Relaxed structures from a DFT study of interstitial Ta in MgZnO2 (Pmc21)

They can include metastable forms and reference structures, such as a clean host or a free molecule. Learned potentials proposed many of the starting structures, and made any amorphous part.

A periodic cell (Mg16O32TaZn16, charge +3), relaxed in r2SCAN with forces of up to 0.37 eV/Å left:
65
Lattice="-6.5291 5.614 5.1527 -6.5291 5.614 -5.1527 -6.5291 -5.614 5.1527" pbc="T T T"
Mg -6.493 4.664 -2.771
O -8.18 3.645 -2.578
O -9.843 6.482 -2.069
O -4.974 3.765 -1.982
Zn -8.185 3.354 -0.68
Mg -10.028 6.592 -0.143
Mg -9.848 0.895 -0.017
Mg -6.511 0.901 -0.017
Zn -11.436 3.754 0.007
Zn -4.905 3.751 0.001
Mg -13.071 1.111 0.101
Mg -3.284 1.106 0.096
Zn -11.302 9.279 0.099
O -13.039 10.339 0.324
O -8.181 1.768 0.465
O -11.386 1.902 0.582
O -4.968 1.901 0.581
O -13.079 4.687 0.552
O -8.178 6.854 0.621
O -11.521 7.469 0.638
O -6.28 4.869 0.926
O -10.079 4.874 0.964
Ta -8.171 4.974 1.232
Mg -3.336 -0.945 2.379
Zn -14.708 7.218 2.418
Zn -8.183 1.822 2.462
Zn -11.395 1.889 2.534
Zn -4.961 1.884 2.534
Mg -13.091 4.604 2.511
Zn -14.708 1.846 2.631
Zn -11.465 7.464 2.614
Mg -9.82 -0.956 2.657
Mg -6.537 -0.953 2.66
O -8.178 3.912 2.894
O -13.043 0.868 3.076
O -9.793 0.95 3.141
O -6.57 0.952 3.141
O -8.178 -1.861 3.154
O -4.851 -1.844 3.177
O -14.712 3.717 3.213
O -16.34 6.461 3.169
O -13.077 6.46 3.169
O -11.6 3.658 3.288
O -4.77 3.659 3.284
Mg -10.027 4.708 3.296
Mg -6.347 4.702 3.336
O -9.817 6.635 3.294
Mg -12.858 0.986 5.001
Zn -8.175 -1.852 5.141
Mg -9.804 0.933 5.098
Mg -6.557 0.93 5.097
Zn -14.707 3.996 5.097
Zn -11.583 3.674 5.254
Zn -8.184 3.686 5.486
O -9.851 4.726 5.475
O -8.179 1.799 5.618
O -9.799 -0.923 5.705
O -8.179 -3.691 5.819
O -11.367 1.861 5.794
O -16.318 4.677 5.849
O -13.101 4.682 5.852
Mg -9.806 -1.009 7.664
Zn -11.42 1.857 7.771
Zn -14.705 1.897 7.883
O -13.065 1.018 8.449

A periodic cell (Mg16O32TaZn16, charge +1), relaxed in r2SCAN with forces of up to 0.52 eV/Å left:
65
Lattice="-6.5291 5.614 5.1527 -6.5291 5.614 -5.1527 -6.5291 -5.614 5.1527" pbc="T T T"
Mg -9.784 4.625 -2.353
Mg -6.638 4.72 -2.446
O -5.011 3.737 -2.071
O -9.783 6.557 -1.92
O -8.174 3.697 -1.729
O -11.098 0.934 -0.348
O -8.468 0.937 -0.349
Zn -5.115 3.686 -0.143
Mg -6.514 0.953 -0.02
Mg -9.784 6.603 0.037
Mg -13.057 6.604 0.098
Mg -3.253 1 0.168
Zn -11.356 3.64 0.323
Zn -8.214 3.648 0.321
Zn -11.556 9.377 0.309
O -11.4 7.501 0.596
O -4.913 1.945 0.717
O -13.053 4.726 0.688
O -6.511 4.726 0.686
O -9.786 4.807 0.745
O -3.248 -0.85 0.826
O -13.117 10.394 0.754
O -9.781 -0.947 0.891
Ta -9.783 1.143 0.989
Zn -11.686 2.235 2.545
Zn -7.875 2.232 2.542
Zn -11.373 7.454 2.584
Mg -6.397 -0.898 2.705
Zn -14.685 1.921 2.737
Zn -4.882 1.921 2.739
Mg -9.781 4.747 2.72
Mg -13.143 4.753 2.667
Mg -6.419 4.751 2.665
Zn -14.713 7.456 2.673
O -9.781 0.955 2.932
Mg -9.781 -1.055 3.031
O -8.023 -1.879 3.082
O -12.983 6.602 3.16
O -13.041 1.013 3.273
O -6.523 1.009 3.273
O -14.858 3.873 3.266
O -4.704 3.872 3.264
O -9.782 6.617 3.345
O -4.862 -1.922 3.423
O -11.481 3.974 3.367
O -8.08 3.971 3.365
Mg -16.313 5.227 3.99
Zn -7.912 -1.932 5.007
Mg -6.522 -4.662 5.131
O -9.779 -1.02 5.133
Mg -13.038 0.992 5.252
Zn -11.358 3.811 5.306
Zn -8.195 3.81 5.305
Mg -9.783 0.985 5.449
Zn -14.532 3.766 5.449
O -14.696 1.89 5.746
O -11.45 1.946 5.776
O -8.116 1.945 5.774
O -8.122 -3.67 5.87
O -12.97 4.779 5.905
Mg -9.78 -1.401 7.016
O -9.78 0.583 7.464
Zn -14.721 1.842 7.733
Zn -11.381 1.835 7.828
O -13.113 0.985 8.312

A periodic cell (Mg16O32TaZn16, charge +5), relaxed in r2SCAN with forces of up to 0.26 eV/Å left:
65
Lattice="-6.5291 5.614 5.1527 -6.5291 5.614 -5.1527 -6.5291 -5.614 5.1527" pbc="T T T"
Mg -6.432 4.563 -2.651
O -9.823 6.535 -2.411
O -8.158 3.697 -2.332
O -4.845 3.696 -2.021
Mg -9.948 6.682 -0.451
Zn -8.159 3.493 -0.398
Mg -9.78 0.912 -0.029
Mg -6.537 0.913 -0.029
Zn -11.399 3.777 -0.037
Zn -4.923 3.779 -0.037
Mg -13.047 6.56 0.007
Zn -11.207 9.262 0.166
O -9.571 4.842 0.329
O -6.748 4.845 0.327
O -13.03 10.291 0.417
O -8.158 1.852 0.506
O -4.999 1.939 0.55
Mg -12.985 1.03 0.642
Mg -3.329 1.03 0.641
O -11.317 1.939 0.55
O -12.967 4.706 0.642
O -11.393 7.41 0.567
Ta -8.159 5.603 1.499
Mg -3.355 -1.05 2.499
Zn -8.156 1.909 2.478
Zn -11.197 1.993 2.499
Zn -5.114 1.993 2.499
Zn -11.35 7.406 2.543
Mg -9.756 -0.906 2.639
Mg -6.561 -0.906 2.642
Zn -14.687 2 2.552
Mg -13.018 4.652 2.599
Zn -14.69 7.241 2.576
O -13.021 0.922 2.738
O -8.157 3.988 2.766
O -9.553 6.387 2.814
O -4.941 -1.917 3.133
O -9.732 0.983 3.197
O -6.58 0.984 3.197
O -14.687 3.772 3.209
O -16.392 6.516 3.172
O -12.985 6.517 3.172
O -8.159 -1.746 3.307
O -11.51 3.689 3.323
O -4.806 3.69 3.323
Zn -8.154 -3.59 3.503
Mg -9.871 4.589 3.564
Mg -6.445 4.59 3.566
Mg -12.896 1.069 4.699
Mg -9.799 0.946 5.159
Zn -14.685 3.738 5.211
Zn -8.16 -1.628 5.295
Zn -11.639 3.65 5.319
O -14.686 1.626 5.494
O -8.157 -3.685 5.569
O -9.816 4.676 5.569
O -11.452 1.797 5.718
Zn -8.158 3.639 5.734
O -9.882 -0.908 5.794
O -8.159 1.774 5.751
O -16.251 4.704 5.836
O -13.122 4.707 5.839
Zn -11.497 1.794 7.694
Mg -9.827 -0.962 7.751
O -13.291 0.772 7.963

A periodic cell (Mg16O32TaZn16, charge +2, atomic moments summing to 0.7 μB), relaxed in r2SCAN with forces of up to 0.33 eV/Å left:
65
Lattice="-6.5291 5.614 5.1527 -6.5291 5.614 -5.1527 -6.5291 -5.614 5.1527" pbc="T T T"
Mg -9.757 4.704 -2.502
Mg -6.564 4.684 -2.525
O -5.026 3.644 -1.996
O -8.168 3.739 -1.937
O -9.764 6.572 -1.912
O -8.543 1.447 -0.165
Mg -6.605 0.941 -0.06
Zn -5.101 3.614 -0.053
Zn -8.238 3.585 0.046
Zn -11.354 3.676 -0.036
Mg -9.787 6.52 0.047
Mg -3.258 1.004 0.089
O -11.163 1.624 0.115
Mg -13.006 6.541 0.115
Zn -11.462 9.314 0.182
O -12.965 4.624 0.644
O -11.37 7.46 0.628
O -4.973 1.826 0.695
O -9.787 4.637 0.667
O -6.6 4.591 0.689
O -12.993 10.374 0.685
O -9.804 -0.747 0.841
Ta -9.751 1.201 1.417
Zn -14.669 7.51 2.542
Mg -6.484 -0.851 2.615
Mg -13.077 4.664 2.614
Mg -6.389 4.733 2.648
Zn -11.408 7.386 2.602
Zn -14.677 1.911 2.684
Zn -4.839 1.917 2.691
Zn -7.838 2.204 2.743
Mg -9.725 4.678 2.664
O -8.018 -1.913 3.134
O -4.868 -1.838 3.135
Mg -9.802 -1.22 3.143
O -13.066 6.523 3.125
O -9.913 0.745 3.285
O -13.131 0.906 3.312
O -6.426 0.989 3.317
Zn -11.587 2.037 3.275
O -14.795 3.884 3.257
O -11.425 3.932 3.311
O -4.69 3.926 3.3
O -9.762 6.567 3.27
O -8.014 4.018 3.371
Mg -16.41 5.73 4.135
Mg -6.497 -4.67 5.119
Zn -7.934 -1.982 5.079
O -9.781 -1.126 5.295
Mg -13.148 0.866 5.281
Zn -14.651 3.718 5.294
Zn -8.138 3.822 5.3
Zn -11.412 3.915 5.304
Mg -9.769 0.92 5.393
O -11.494 1.915 5.522
O -8.099 1.904 5.674
O -8.092 -3.761 5.842
O -14.732 1.86 5.779
O -13.103 4.756 5.816
O -9.764 4.764 5.861
Mg -9.751 -1.296 7.201
O -9.842 0.712 7.487
Zn -11.435 1.96 7.593
Zn -14.67 1.818 7.755
O -12.98 0.983 8.286

A periodic cell (Mg16O32TaZn16, charge +4, atomic moments summing to 0.6 μB), relaxed in r2SCAN with forces of up to 0.16 eV/Å left:
65
Lattice="-6.5291 5.614 5.1527 -6.5291 5.614 -5.1527 -6.5291 -5.614 5.1527" pbc="T T T"
Mg -6.4 4.757 -2.644
O -8.116 3.763 -2.334
O -4.854 3.833 -2.014
O -9.789 6.544 -1.977
Mg -9.79 0.713 -0.431
Zn -11.648 3.851 -0.397
Zn -7.934 3.851 -0.4
Zn -4.905 3.741 -0.055
Mg -12.996 1.012 -0.023
Mg -6.587 1.014 -0.023
Mg -9.79 6.505 0.016
Zn -11.4 9.276 -0.006
Mg -3.262 1.216 0.185
Mg -12.919 6.496 0.159
O -11.185 1.969 0.338
O -8.399 1.972 0.339
O -9.79 4.445 0.35
O -5.004 1.9 0.65
O -13.037 4.633 0.607
O -6.545 4.632 0.605
O -12.965 10.38 0.553
O -11.352 7.444 0.662
Ta -9.795 2.819 1.494
Mg -9.792 -0.868 2.47
Mg -6.653 -0.86 2.508
Mg -3.262 -0.866 2.504
Zn -14.655 1.873 2.618
Zn -4.922 1.871 2.618
Mg -12.976 4.586 2.567
Mg -6.607 4.584 2.564
Zn -14.561 7.424 2.566
Zn -11.358 7.549 2.624
O -4.936 -1.851 2.822
O -9.793 1.183 2.755
O -11.178 3.628 2.776
O -8.407 3.632 2.773
O -16.318 6.461 2.759
O -8.201 -1.78 3.14
O -12.997 6.493 3.148
O -14.622 3.743 3.18
O -4.963 3.741 3.18
O -13.14 0.867 3.338
O -6.444 0.868 3.333
O -9.791 6.678 3.383
Zn -11.527 1.809 3.513
Zn -8.057 1.811 3.506
Mg -9.793 4.81 3.549
Zn -8.149 -1.873 5.1
Zn -14.712 3.664 5.146
Mg -13.192 0.882 5.317
O -11.458 1.848 5.572
O -8.124 1.847 5.566
O -9.793 4.763 5.576
O -9.791 -1.038 5.728
Zn -11.524 3.795 5.657
Zn -8.06 3.794 5.656
O -16.32 4.676 5.658
O -13.148 4.769 5.707
O -8.048 -3.715 5.802
Mg -9.791 0.859 5.803
O -14.76 1.832 5.816
Mg -9.792 -1.205 7.669
Zn -11.548 1.808 7.724
Zn -14.754 1.937 7.777
O -13.115 0.878 8.3

A periodic cell (Mg16O32TaZn16, charge +5), relaxed in r2SCAN with forces of up to 0.29 eV/Å left:
65
Lattice="-6.5291 5.614 5.1527 -6.5291 5.614 -5.1527 -6.5291 -5.614 5.1527" pbc="T T T"
Mg -6.66 4.753 -2.587
O -9.811 6.456 -2.057
O -8.16 3.691 -1.953
O -4.924 4.162 -1.874
Zn -11.68 3.633 -0.174
Mg -9.64 6.666 -0.178
Zn -7.936 3.748 -0.056
Mg -9.76 0.938 -0.018
Mg -12.997 0.977 0.028
Mg -6.525 1.018 0.024
Mg -13.022 6.563 0.021
Zn -11.441 9.472 0.009
Mg -3.263 0.958 0.069
Zn -4.886 3.906 0.139
O -4.897 1.965 0.537
O -13.07 10.328 0.617
O -8.209 1.953 0.714
O -6.537 4.771 0.698
O -11.303 1.964 0.764
O -9.862 4.75 0.786
O -11.304 7.217 0.852
O -12.739 4.833 0.967
Mg -9.678 3.023 1.999
Ta -11.031 5.569 2.06
Mg -6.496 -1.034 2.431
Zn -14.79 1.868 2.495
Zn -4.841 1.886 2.53
Zn -14.717 7.482 2.494
Mg -3.273 -1.03 2.555
Mg -9.733 -0.779 2.617
Zn -11.607 1.562 2.71
Zn -7.774 1.768 2.742
Mg -6.616 4.673 2.654
Mg -13.335 4.522 2.912
Zn -11.543 8.014 2.855
O -4.91 -1.936 3.124
O -9.75 1.166 3.122
O -8.179 3.619 3.122
O -11.34 3.908 3.065
O -12.781 6.468 3.138
O -8.144 -1.793 3.185
O -6.319 0.737 3.244
O -4.976 3.707 3.228
O -16.268 6.529 3.19
O -9.948 6.658 3.198
O -13.246 0.955 3.281
O -14.931 3.644 3.265
Zn -8.319 -1.897 5.115
Mg -9.745 1.052 5.141
Zn -8.184 3.789 5.081
Zn -11.365 3.784 5.178
Mg -13.073 1.01 5.253
Zn -14.805 3.72 5.25
O -13.091 4.706 5.57
O -8.117 -3.711 5.691
O -11.404 1.912 5.682
O -8.073 1.891 5.714
O -9.738 -0.812 5.783
O -16.376 4.725 5.826
O -9.779 4.707 5.758
O -14.699 1.879 5.854
Mg -9.901 -0.949 7.75
Zn -11.392 1.799 7.669
Zn -14.623 1.908 7.798
O -13.027 0.943 8.38

A periodic cell (Mg16O32TaZn16, charge +3), relaxed in r2SCAN with forces of up to 0.41 eV/Å left:
65
Lattice="-6.5291 5.614 5.1527 -6.5291 5.614 -5.1527 -6.5291 -5.614 5.1527" pbc="T T T"
Mg -6.566 4.663 -2.712
O -8.175 3.709 -2.165
O -4.95 3.916 -1.975
O -9.73 6.447 -1.942
Mg -9.926 0.774 -0.306
Zn -8.081 3.924 -0.278
Zn -11.474 3.747 -0.068
Mg -6.606 1.004 -0.017
Zn -4.935 3.772 -0.003
Mg -9.774 6.536 0.012
Zn -11.418 9.294 -0.009
Mg -3.278 1.082 0.112
Mg -12.919 6.457 0.284
O -8.46 1.971 0.36
O -13.067 10.322 0.474
O -4.992 1.896 0.645
O -6.587 4.673 0.646
O -11.252 1.861 0.707
O -13.017 4.578 0.75
O -11.334 7.466 0.712
O -9.744 4.512 0.781
Ta -9.355 2.575 1.983
Mg -6.413 -1.093 2.528
Mg -3.292 -0.979 2.494
Zn -14.713 7.439 2.451
Mg -9.808 -0.915 2.554
Zn -4.764 1.847 2.608
Zn -14.757 1.893 2.588
Zn -11.87 1.872 2.644
Mg -6.594 4.662 2.612
Mg -13.091 4.628 2.691
Mg -10.016 5.148 2.698
Zn -11.48 7.67 2.665
O -16.326 6.443 2.942
Zn -7.395 1.52 2.972
O -9.998 1.108 3.069
O -11.301 3.711 3.084
O -8.479 3.957 3.064
O -4.813 -2.008 3.154
O -8.131 -1.727 3.155
O -14.728 3.738 3.21
O -4.948 3.72 3.157
O -13.073 6.552 3.151
O -13.246 0.813 3.256
O -9.82 6.876 3.335
O -5.974 0.546 3.529
Mg -6.509 -4.616 5.127
Zn -8.128 -1.844 5.133
Mg -9.805 0.964 5.137
Zn -11.429 3.767 5.144
Mg -13.105 0.935 5.217
Zn -14.728 3.71 5.194
Zn -8.203 3.781 5.162
O -9.796 -0.919 5.648
O -8.096 1.848 5.553
O -11.449 1.877 5.631
O -16.347 4.696 5.746
O -13.068 4.73 5.707
O -9.821 4.756 5.679
O -8.106 -3.715 5.776
O -14.712 1.842 5.804
Mg -9.819 -1.062 7.609
Zn -11.442 1.793 7.604
Zn -14.669 1.983 7.772
O -13.062 0.937 8.323

A periodic cell (Mg16O32TaZn16, charge +3), relaxed in r2SCAN with forces of up to 0.31 eV/Å left:
65
Lattice="-6.5291 5.614 5.1527 -6.5291 5.614 -5.1527 -6.5291 -5.614 5.1527" pbc="T T T"
Mg -6.541 4.522 -2.684
O -9.748 6.394 -2.15
O -8.159 3.697 -1.992
O -4.861 3.735 -1.989
Mg -9.926 6.503 -0.244
Zn -8.157 3.696 -0.054
Mg -3.259 0.887 -0.025
Mg -9.772 0.952 -0.009
Mg -6.544 0.953 -0.01
Zn -11.462 3.75 -0.022
Zn -4.845 3.751 -0.025
Mg -13.048 6.617 0.018
Zn -11.323 9.305 0.075
O -11.435 1.868 0.49
O -4.881 1.87 0.488
O -13.024 10.228 0.509
O -8.158 1.875 0.613
O -11.37 7.43 0.625
O -12.975 4.751 0.672
O -9.649 4.798 0.775
O -6.668 4.801 0.777
Ta -8.153 6.084 2.058
Zn -4.756 1.817 2.45
Mg -3.248 -1.091 2.468
Zn -14.688 1.84 2.479
Zn -11.562 1.816 2.451
Mg -9.876 -0.73 2.61
Mg -6.442 -0.729 2.612
Zn -8.162 1.845 2.575
Mg -16.268 4.673 2.626
Mg -13.105 4.672 2.625
Zn -14.687 7.438 2.563
Zn -11.417 7.441 2.574
Mg -10.056 4.23 2.668
Mg -6.264 4.226 2.669
Zn -8.153 -2.892 2.966
O -13.1 0.779 3.002
O -8.161 3.95 3.052
O -9.812 6.173 3.114
O -4.926 -1.877 3.167
O -9.874 1.144 3.187
O -6.446 1.147 3.186
O -14.687 3.675 3.188
O -16.327 6.536 3.191
O -13.046 6.535 3.19
O -11.682 3.573 3.265
O -4.635 3.574 3.265
O -8.16 -1.146 3.444
Mg -12.92 0.889 4.907
Mg -6.53 -4.727 5.131
Zn -8.16 3.736 5.106
Mg -9.798 1.003 5.171
Zn -14.685 3.734 5.158
Zn -11.525 3.689 5.228
Zn -8.156 -1.719 5.368
O -8.16 -3.706 5.602
O -14.688 1.546 5.578
O -8.158 1.886 5.726
O -9.824 4.615 5.66
O -9.866 -0.862 5.826
O -11.476 1.815 5.779
O -16.267 4.698 5.814
O -13.107 4.7 5.817
Zn -11.428 1.829 7.729
O -13.026 0.556 8.272

A periodic cell (Mg16O32TaZn16, charge +5), relaxed in r2SCAN with forces of up to 0.32 eV/Å left:
65
Lattice="-6.5291 5.614 5.1527 -6.5291 5.614 -5.1527 -6.5291 -5.614 5.1527" pbc="T T T"
Mg -6.448 4.712 -2.613
Mg -9.781 4.8 -2.428
O -4.902 3.656 -2.009
O -9.768 6.665 -1.932
O -8.096 3.984 -1.836
Mg -9.778 0.898 -0.081
Zn -5.053 3.555 -0.117
Zn -11.369 9.333 -0.093
Mg -13.033 0.866 0.009
Mg -3.244 0.851 0.034
Mg -9.78 6.577 0.028
Mg -6.549 0.97 0.098
Zn -11.444 3.79 0.118
Zn -8.139 3.85 0.144
O -4.868 1.791 0.55
O -11.414 1.871 0.464
O -8.183 1.911 0.471
O -11.422 7.465 0.577
O -13.027 10.228 0.586
O -9.82 4.709 0.681
O -13.279 4.773 0.67
O -6.356 4.701 0.777
Ta -14.713 5.333 1.931
Mg -6.544 -0.901 2.446
Zn -11.371 1.767 2.449
Mg -9.801 -1.072 2.502
Zn -14.652 1.81 2.543
Zn -8.206 1.785 2.459
Zn -4.824 1.975 2.536
Zn -11.394 7.399 2.515
Mg -9.787 4.556 2.645
Mg -6.736 4.469 2.766
Zn -14.676 7.846 2.806
O -8.108 -1.954 3.016
O -6.514 0.948 3.019
O -16.083 6.364 3.02
O -9.773 0.781 3.059
O -14.506 3.816 3.079
O -4.955 3.823 3.112
O -13.248 6.335 3.129
O -13 0.95 3.173
O -9.816 6.437 3.211
O -4.934 -1.696 3.261
O -8.271 3.542 3.329
O -11.168 3.454 3.43
Mg -12.714 4.449 3.577
Zn -8.123 -2.123 4.894
Mg -9.762 1.077 4.93
Mg -6.438 1.017 4.963
Mg -13.029 0.918 5.133
Zn -14.786 3.653 5.24
Zn -8.13 3.69 5.28
Zn -11.179 3.517 5.437
O -12.968 4.59 5.563
O -8.134 -3.819 5.72
O -14.636 1.81 5.735
O -16.306 4.675 5.708
O -9.605 -0.801 5.851
O -9.71 4.622 5.932
O -11.339 1.604 5.998
O -8.108 1.606 5.952
Mg -11.097 -0.24 7.143
Zn -14.712 1.712 7.699
Zn -11.719 2.157 7.906
O -12.976 0.789 8.316

A periodic cell (Mg16O32TaZn16, charge +5), relaxed in r2SCAN with forces of up to 0.39 eV/Å left:
65
Lattice="-6.5291 5.614 5.1527 -6.5291 5.614 -5.1527 -6.5291 -5.614 5.1527" pbc="T T T"
O -6.757 4.822 -4.363
Ta -8.367 5.676 -3.542
O -8.241 4.011 -2.209
Mg -6.311 4.541 -2.237
O -9.644 6.416 -2.2
O -4.713 3.631 -1.925
Mg -10.01 4.566 -1.559
Mg -3.399 1.106 -0.526
Zn -11.228 9.282 -0.114
Mg -9.792 0.982 -0.002
Mg -6.498 0.986 0.008
Zn -8.071 3.667 0.103
Zn -4.743 3.705 0.059
Zn -11.685 3.594 0.175
O -9.813 4.609 0.406
O -6.464 4.668 0.371
O -4.822 1.829 0.539
O -11.476 7.495 0.502
O -11.452 1.77 0.64
O -8.148 1.843 0.569
Mg -9.798 6.575 0.618
O -13.132 4.704 0.687
Mg -6.459 4.597 2.39
Zn -8.161 1.763 2.549
Zn -4.912 1.851 2.501
Mg -9.798 4.488 2.45
Zn -14.725 7.519 2.528
Zn -11.569 7.516 2.459
Mg -9.739 -0.953 2.603
Mg -6.513 -0.958 2.593
Zn -11.468 1.832 2.595
Mg -13.071 4.739 2.641
Mg -16.316 4.769 2.577
O -9.77 6.482 2.696
O -8.099 3.721 2.992
O -13.318 0.864 3.052
O -11.444 3.737 3.144
O -4.861 3.733 3.113
O -8.135 -1.911 3.181
O -9.827 0.916 3.174
O -6.489 0.91 3.157
O -16.325 6.635 3.185
O -13.094 6.633 3.195
O -5.066 -1.983 3.328
O -14.714 3.968 3.304
Zn -14.799 2.143 3.486
Mg -6.369 -4.685 4.887
Zn -8.019 3.536 4.878
Mg -6.543 0.91 5.115
Mg -9.767 0.954 5.132
Zn -11.408 3.765 5.124
Zn -8.164 -1.847 5.159
Mg -12.994 0.967 5.162
Zn -14.645 4.017 5.308
O -14.661 1.946 5.549
O -8.185 -3.999 5.599
O -9.62 4.874 5.579
O -11.386 1.906 5.661
O -8.14 1.866 5.72
O -9.736 -0.902 5.779
O -16.369 4.738 5.798
O -12.942 4.748 5.792
Zn -14.547 1.922 7.633
Zn -11.38 1.902 7.625
O -13.021 0.842 8.119

A periodic cell (Mg16O32TaZn16, charge +3), relaxed in r2SCAN with forces of up to 0.59 eV/Å left:
65
Lattice="-6.5291 5.614 5.1527 -6.5291 5.614 -5.1527 -6.5291 -5.614 5.1527" pbc="T T T"
Mg -6.542 4.668 -2.631
Mg -9.769 4.617 -2.527
O -8.117 3.762 -1.982
O -4.913 3.825 -1.956
O -9.74 6.372 -1.531
Mg -3.374 0.71 -0.37
Zn -11.44 3.719 0.037
Zn -8.137 3.694 -0.014
Zn -4.942 3.816 -0.008
Mg -13.052 6.617 0.029
Zn -11.443 9.401 0.049
Mg -9.796 1.033 0.059
Mg -6.461 1.029 0.086
O -11.51 1.834 0.59
O -4.707 1.874 0.583
Mg -9.909 6.44 0.585
O -11.482 7.551 0.641
O -13.088 10.366 0.564
O -8.125 1.839 0.667
O -9.777 4.513 0.652
O -6.541 4.624 0.691
O -13.028 4.74 0.664
Mg -9.853 -0.869 2.587
Mg -6.391 -0.875 2.586
Zn -8.142 1.825 2.638
Zn -11.406 1.876 2.558
Mg -9.766 4.429 2.565
Mg -12.981 4.73 2.646
Zn -14.646 7.492 2.62
Zn -11.549 7.593 2.595
Zn -4.829 1.874 2.716
Mg -6.521 4.52 2.668
Mg -16.264 4.718 2.727
O -9.865 6.43 2.786
O -8.126 -1.717 2.944
O -13.22 0.993 3.057
O -4.872 -1.863 3.224
O -9.826 0.95 3.243
O -6.448 0.957 3.216
O -11.438 3.706 3.219
O -4.83 3.759 3.227
O -8.146 3.686 3.27
O -16.266 6.564 3.255
O -13.03 6.565 3.284
Ta -14.746 1.912 3.496
O -14.562 3.836 3.493
O -8.275 -3.721 4.939
Zn -7.986 -1.652 4.91
Mg -6.546 -4.668 4.994
Mg -9.784 0.921 5.211
Zn -11.387 3.68 5.194
Zn -8.164 3.692 5.243
O -14.736 1.951 5.533
Zn -14.639 4.056 5.574
O -9.703 -1.03 5.822
O -11.379 1.841 5.81
O -8.165 1.818 5.802
O -9.784 4.692 5.798
O -16.381 4.778 5.793
O -12.899 4.776 5.808
Mg -13.041 0.929 5.919
Zn -9.36 -3.085 6.442
Zn -11.298 1.913 7.801
O -13.057 0.906 8.041
Zn -14.764 1.947 8.036

A periodic cell (Mg16O32TaZn16, charge +2, atomic moments summing to 0.8 μB), relaxed in r2SCAN with forces of up to 0.17 eV/Å left:
65
Lattice="-6.5291 5.614 5.1527 -6.5291 5.614 -5.1527 -6.5291 -5.614 5.1527" pbc="T T T"
O -6.411 5.072 -3.754
Mg -9.717 4.607 -2.636
O -7.992 3.629 -2.169
O -9.807 6.495 -1.991
O -4.937 3.668 -1.944
Mg -6.463 4.949 -1.762
Zn -11.354 9.499 -0.388
Zn -11.434 3.676 -0.068
Mg -6.523 0.843 0.026
Mg -3.244 0.903 0.02
Mg -9.877 6.632 -0.026
Mg -13.063 0.922 0.093
Mg -9.86 0.882 0.067
Zn -8.229 3.71 0.114
Zn -4.802 3.675 0.075
O -6.535 4.767 0.345
O -9.847 4.741 0.445
O -8.176 1.799 0.45
O -4.903 1.789 0.52
O -11.43 1.855 0.607
O -13.049 4.573 0.604
O -11.685 7.531 0.686
Ta -13.218 8.803 1.267
Mg -9.891 4.678 2.392
Mg -6.526 4.652 2.386
Mg -6.522 -1.064 2.514
Zn -8.178 1.769 2.468
Zn -4.902 1.762 2.497
Mg -9.845 -1.011 2.57
Zn -14.699 1.871 2.583
Zn -11.434 1.878 2.587
Mg -13.066 4.562 2.573
O -8.226 3.732 2.704
Zn -11.373 7.363 2.833
O -4.883 3.702 2.852
Zn -14.787 7.241 2.922
O -4.848 -1.876 3.118
O -6.55 0.835 3.077
O -11.394 3.763 3.146
O -8.177 -1.876 3.153
O -9.788 0.893 3.168
O -14.738 3.761 3.155
O -13.047 6.435 3.21
O -9.755 6.445 3.202
O -16.433 6.409 3.259
O -13.068 1.248 3.454
Zn -8.255 3.944 4.623
Mg -6.563 0.701 5.007
Zn -8.161 -1.936 5.127
Mg -9.759 0.985 5.15
Zn -14.728 3.722 5.121
Zn -11.404 3.716 5.114
Mg -13.086 1.188 5.371
O -9.75 -0.893 5.67
O -16.389 4.617 5.736
O -13.069 4.593 5.722
O -9.755 4.64 5.681
O -8.18 -3.783 5.755
O -14.825 1.886 5.834
O -11.342 1.876 5.831
O -8.02 1.737 5.925
Mg -9.759 -0.975 7.605
Zn -11.444 1.847 7.797
Zn -14.698 1.854 7.804
O -13.074 0.827 8.363

A periodic cell (Mg16O32TaZn16, charge +1), relaxed in r2SCAN with forces of up to 0.36 eV/Å left:
65
Lattice="-6.5291 5.614 5.1527 -6.5291 5.614 -5.1527 -6.5291 -5.614 5.1527" pbc="T T T"
Mg -6.311 4.662 -2.956
O -8.147 3.928 -2.828
O -4.92 3.767 -1.96
O -9.762 6.384 -1.951
Zn -8.15 4.999 -1.225
O -8.149 2.285 -0.292
Mg -9.731 1.016 -0.041
Mg -6.565 1.015 -0.04
Mg -13.028 1.104 0.025
Mg -3.264 1.101 0.026
Zn -11.418 3.736 0.024
Zn -4.875 3.729 0.03
Zn -11.164 9.27 0.029
Mg -13.025 6.549 0.123
Mg -9.762 6.46 0.144
O -12.904 10.351 0.225
O -11.357 1.872 0.631
O -4.937 1.865 0.635
O -13.03 4.655 0.632
O -11.364 7.444 0.648
Ta -8.15 3.699 1.057
O -9.895 4.573 1.095
O -6.399 4.572 1.097
Mg -3.453 -0.949 2.194
Zn -8.145 1.623 2.647
Zn -11.376 1.823 2.626
Zn -4.923 1.819 2.631
Mg -16.267 4.623 2.58
Mg -13.089 4.623 2.581
Zn -14.68 7.546 2.649
Zn -11.443 7.493 2.623
Mg -9.766 -0.96 2.666
Mg -6.53 -0.96 2.663
Zn -14.676 1.878 2.661
O -8.146 4.027 3.109
O -16.321 6.491 3.134
O -13.038 6.49 3.135
O -8.147 -1.857 3.231
O -4.845 -1.842 3.188
O -13.062 0.768 3.2
O -4.724 3.649 3.249
O -14.678 3.727 3.242
O -11.57 3.651 3.248
Mg -9.972 4.743 3.178
Mg -6.32 4.744 3.183
O -9.794 6.677 3.242
O -9.837 0.858 3.338
O -6.459 0.853 3.342
Zn -8.149 -1.857 5.192
Zn -11.661 3.649 5.18
Zn -14.68 3.755 5.223
Mg -13.064 0.844 5.294
Mg -9.797 0.935 5.272
Zn -8.143 3.724 5.297
O -9.919 4.731 5.374
O -8.147 1.833 5.731
O -8.146 -3.738 5.838
O -9.795 -0.959 5.784
O -11.461 1.824 5.797
O -14.676 1.874 5.785
O -16.255 4.792 5.846
O -13.099 4.787 5.843
Zn -14.67 1.895 7.76
Zn -11.38 1.888 7.769
O -13.02 1.064 8.395
